monoclinic Pd2AuF6 (C2/m, #12) by r²SCAN+rVV10 => calculated smallest direct band-gap energy E_g,dir 0.71 eV, calculated band gap in the presence of spin-orbit coupling 0.52 eV
pyrite-type RuO2(1 0 0) slab, terminated by O over Ru by r2SCAN meta-GGA => tensile surface stress τ averaged over in-plane directions -0.4 N/m